Calculated properties

Within r2SCAN, hcp Cu (+3% axial strain in the [11-20] direction) is found to have a lowest optical phonon at the zone centre (negative if imaginary) of 102.1 cm⁻¹.

Li₂IrOsO₆ in #146 was studied in PET-OMat-S (machine-learned potential), where its lowest optical phonon at the zone centre (negative if imaginary) equals 150.3 cm⁻¹.

H₂Sb₂TiO₆ in #164 was studied in MACE-MPA-0+D3(BJ) (machine-learned potential), where its lowest optical phonon at the zone centre (negative if imaginary) equals -122.7 cm⁻¹.

Within SevenNet-0+D3(BJ) (machine-learned potential), HfPtS₄ in #10 ((100) biaxial strain, ε = -1.2%) is found to have a lowest optical phonon at the zone centre (negative if imaginary) of 42.53 cm⁻¹.

Within PET-MAD-S 1.6 (machine-learned potential), tetragonal WSi₂ in #139 (-2.4% axial strain in the [001] direction) is found to have a lowest optical phonon at the zone centre (negative if imaginary) of 270.5 cm⁻¹.

Within MACE-MPA-0+D3(BJ) (machine-learned potential), In2GaAlSe6 in Cm is found to have a lowest optical phonon at the zone centre (negative if imaginary) of 34.00 cm⁻¹.

Within SevenNet-0 (machine-learned potential), HfWN₂ in #187 is found to have a lowest optical phonon at the zone centre (negative if imaginary) of 56.21 cm⁻¹.

Within PET-OMAD-S (machine-learned potential), W₂MoSi₆ in #21 ((001) in-plane biaxial strain of +3%, no out-of-plane cell relaxation) is found to have a lowest optical phonon at the zone centre (negative if imaginary) of 132.8 cm⁻¹.

α-CdSO₄ ((001) biaxial strain, ε = +1.5%) was studied in PBE, where its lowest optical phonon at the zone centre (negative if imaginary) equals 62.97 cm⁻¹.

Hf₄VC₅ in #166 was studied in PET-OMAD-S (machine-learned potential), where its lowest optical phonon at the zone centre (negative if imaginary) equals 83.87 cm⁻¹.

Mg2TiGeSe6 in R3 was studied in MACE-MPA-0 (machine-learned potential), where its lowest optical phonon at the zone centre (negative if imaginary) equals 33.21 cm⁻¹.

Within PET-OMAD-S+D3(BJ) (machine-learned potential), laurite (RuS₂) (at a pressure of 6 GPa) is found to have a lowest optical phonon at the zone centre (negative if imaginary) of 185.2 cm⁻¹.

LuNbO4 in P-4m2 was studied in PBEsol, where its lowest optical phonon at the zone centre (negative if imaginary) equals -171.8 cm⁻¹ and its mean electronic relative permittivity equals 6.591.

Within PBEsol, GaAlNAs in P3m1 (+1% biaxial strain in the (0001) plane) is found to have a lowest optical phonon at the zone centre (negative if imaginary) of 83.05 cm⁻¹.

Within r2SCAN, zinc-blende HgSe ((111) in-plane biaxial strain of +2.4%, no out-of-plane cell relaxation) is found to have a lowest optical phonon at the zone centre (negative if imaginary) of 99.41 cm⁻¹.

TiSi in #65 (+1.6% axial strain in the [001] direction) was studied in PET-MAD-S 1.6 (machine-learned potential), where its lowest optical phonon at the zone centre (negative if imaginary) equals 160.4 cm⁻¹.